Calculated properties

P_S defect in freestanding single-layer 2H-WS2 at +2% biaxial strain
functional: r2SCAN+rVV10
remark: not checked against measurements
formation energy when neutral (from black P and α-S): 1.95 eV

Cr adatom on free-standing monolayer InSe
functional: rev-vdW-DF2
remark: not checked against measurements
defect formation energy in the neutral charge state, with the Cr chemical potential set by bcc Cr: 2.66 eV

F_S in freestanding 1L MoS2 (2H phase, biaxial strain ε = −2%)
functional: rev-vdW-DF2
remark: not checked against measurements
ΔH_f of the neutral defect from F2 gas and α-S: -0.51 eV